| Crystal | Symmetry | Method | Result |
|---|---|---|---|
| SrCa2V2O8 | R-3 | DFT-r2SCAN | 1D u_rms(Sr) at 298 K 0.128 Å; 1D u_rms(Ca) at 298 K 0.092 Å; 1D u_rms(V) at 298 K 0.075 Å; 1D u_rms(O) at 298 K 0.112 Å |
| orthorhombic VCoB3 | No. 63 | DFT-r2SCAN | 1D u_rms(V) at 298 K 0.047 Å; 1D u_rms(Co) at 298 K 0.052 Å; 1D u_rms(B) at 298 K 0.058 Å |
| cubic PdP3 | No. 204 | DFT-r2SCAN | 1D u_rms(Pd) at 298 K 0.068 Å; 1D u_rms(P) at 298 K 0.074 Å |
| rhombohedral MgAl2Se4 | No. 166 | r²SCAN+rVV10 | 1D u_rms(Mg) at 298 K 0.119 Å; 1D u_rms(Al) at 298 K 0.101 Å; 1D u_rms(Se) at 298 K 0.102 Å |
| orthorhombic CsTmSiS4 | No. 19 | r²SCAN+rVV10 | 1D u_rms(Cs) at 298 K 0.163 Å; 1D u_rms(Tm) at 298 K 0.102 Å; 1D u_rms(Si) at 298 K 0.099 Å; 1D u_rms(S) at 298 K 0.110 Å |
| monoclinic KNaTiO3 | No. 15 | DFT-r2SCAN | 1D u_rms(K) at 298 K 0.132 Å; 1D u_rms(Na) at 298 K 0.103 Å; 1D u_rms(Ti) at 298 K 0.080 Å; 1D u_rms(O) at 298 K 0.106 Å |
| rhombohedral SrSnB2S6 | No. 148 | DFT-r2SCAN | 1D u_rms(Sr) at 298 K 0.131 Å; 1D u_rms(Sn) at 298 K 0.106 Å; 1D u_rms(B) at 298 K 0.111 Å; 1D u_rms(S) at 298 K 0.138 Å |
| cubic BaB6 | No. 221 | DFT-r2SCAN | 1D u_rms(Ba) at 298 K 0.065 Å; 1D u_rms(B) at 298 K 0.062 Å |
| 3R-AgScO2 | - | DFT-r2SCAN | 1D u_rms(Ag) at 298 K 0.111 Å; 1D u_rms(Sc) at 298 K 0.075 Å; 1D u_rms(O) at 298 K 0.078 Å |
| orthorhombic MgHf2O5 | No. 63 | DFT-r2SCAN | 1D u_rms(Mg) at 298 K 0.077 Å; 1D u_rms(Hf) at 298 K 0.058 Å; 1D u_rms(O) at 298 K 0.081 Å |
| tetragonal HfAu2 | No. 139 | DFT-r2SCAN | 1D u_rms(Hf) at 298 K 0.085 Å; 1D u_rms(Au) at 298 K 0.093 Å |
| trigonal In2VTe4 | No. 164 | r²SCAN+rVV10 | 1D u_rms(In) at 298 K 0.129 Å; 1D u_rms(V) at 298 K 0.109 Å; 1D u_rms(Te) at 298 K 0.119 Å |
| DyZn2 | Imma | DFT-r2SCAN | 1D u_rms(Dy) at 298 K 0.091 Å; 1D u_rms(Zn) at 298 K 0.096 Å |
| rhombohedral MgO | No. 166 | DFT-r2SCAN | 1D u_rms(Mg) at 298 K 0.064 Å; 1D u_rms(O) at 298 K 0.065 Å |
| rhombohedral Rb4La3YS8 | No. 166 | r²SCAN+rVV10 | 1D u_rms(Rb) at 298 K 0.128 Å; 1D u_rms(La) at 298 K 0.090 Å; 1D u_rms(Y) at 298 K 0.091 Å; 1D u_rms(S) at 298 K 0.100 Å |
| beta-BiF3 | - | DFT-r2SCAN | 1D u_rms(Bi) at 298 K 0.087 Å; 1D u_rms(F) at 298 K 0.119 Å |